Simulation summary

compound, space group, method, energy of mixing from CdZn2STe2 and CdZn2SSe2 in the C222 structure [meV/atom]
Cd2Zn4S2TeSe3, C2, GGA-PBEsol, 7.958